{"compound": "hexagonal HfAgGa", "space_group": "P-6m2", "method": "PET-OMAD-S (machine-learned potential)", "remark": "without LO-TO splitting", "highest optical phonon frequency at Γ [cm-1]": 221}